Simulation summary

Calculations on cubic La₃SnO (#221) with hybrid DFT (HSE06) yield a bulk modulus of 74 GPa.

Calculations on trigonal Hf₂PtSe₄Te₂ (#156) with r²SCAN+rVV10 yield a bulk modulus of 35 GPa.

Calculations on orthorhombic Cs₄Cu₂AuAg (#25) with MACE-MPA-0 (machine-learned potential) yield a bulk modulus of 11 GPa.

Calculations on orthorhombic SrCaMgPBi (#36) with hybrid DFT (HSE06) yield a bulk modulus of 39 GPa.

With PET-MAD-S 1.6 (machine-learned potential), we obtain for orthorhombic BaSrCa₂Sn₂ (#31) a bulk modulus of 30 GPa.

Calculations on tetragonal Zn₄Se₃Te (#121) with MACE-MPA-0+D3(BJ) (machine-learned potential) yield a bulk modulus of 60 GPa.

Calculations on cubic PtPdSi (#216) with DFT (LDA) yield a bulk modulus of 219 GPa.

With PET-OMat-S (machine-learned potential), we obtain for hexagonal LaHfAu₂Ga₂ (#187) a bulk modulus of 94 GPa.

With DFT-PBEsol, we obtain for tetragonal HfPdIn₂ (#123) a bulk modulus of 122 GPa.

With PET-OMat-S (machine-learned potential), we obtain for cubic CrFe₄Cu (#216) a bulk modulus of 131 GPa.

With DFT-PBEsol, we obtain for tetragonal TaCuGa₂ (#123) a bulk modulus of 161 GPa.

With PET-OMAD-S (machine-learned potential), we obtain for HgZn4Te5 (I-4) a bulk modulus of 47 GPa.

With PET-OMAD-S (machine-learned potential), we obtain for monoclinic HgZn₃Te₄ (#8) a bulk modulus of 46 GPa.

With PET-OMAD-S (machine-learned potential), we obtain for trigonal Ga₂AlNAs₂ (#156) a bulk modulus of 82 GPa.

With SevenNet-0 (machine-learned potential), we obtain for BeCdGe2Sb4 (I-4) a bulk modulus of 42 GPa.

With BEEF-vdW, we obtain for orthorhombic Hg₃STe₂ (#44) a bulk modulus of 33 GPa.

With DFT-PBEsol, we obtain for tetragonal YCuTl₅ (#123) a bulk modulus of 56 GPa.

Calculations on hexagonal Ti₂PtNiAl₂ (#187) with PET-OMat-S (machine-learned potential) yield a bulk modulus of 146 GPa.

With DFT-PBEsol, we obtain for cubic Lu₃InS (#221) a bulk modulus of 79 GPa.

Calculations on cubic TiV₂Ru (#216) with DFT-PBEsol yield a bulk modulus of 214 GPa.

Calculations on RhGe2 (I4/mcm) with optB88-vdW yield a bulk modulus of 119 GPa.

With DFT-PBEsol, we obtain for orthorhombic Ca₂Pt₅AuAl₄ (#65) a bulk modulus of 139 GPa.

With hybrid DFT (HSE06), we obtain for tetragonal FeCuZn₆ (#123) (remark: not the ground state) a bulk modulus of 94 GPa.

Calculations on Zn2VO4 (C2/m) with DFT-PBEsol yield a bulk modulus of 97 GPa.

With DFT-PBEsol, we obtain for NbV3O10 (P1) a bulk modulus of 14 GPa.

Calculations on CaYPd4In2 (P-6m2) with MACE-MPA-0 (machine-learned potential) yield a bulk modulus of 59 GPa.

With DFT-PBEsol, we obtain for orthorhombic Ta₄WMoCu₂ (#38) a bulk modulus of 221 GPa.

Calculations on tetragonal CuGa₂AsSe₂ (#119) with DFT-PBEsol yield a bulk modulus of 70 GPa.

With DFT-PBEsol, we obtain for orthorhombic Sc₂Al₂AsS₃ (#44) a bulk modulus of 76 GPa.

Calculations on tetragonal CdMg₄O₅ (#119) with DFT (r2SCAN) yield a bulk modulus of 121 GPa.

Calculations on monoclinic RbCsAg₂Au₂P₂ (#5) with PET-OMat-S (machine-learned potential) yield a bulk modulus of 28 GPa.

With DFT (LDA), we obtain for Ba2Sb (Fm-3m) a bulk modulus of 29 GPa.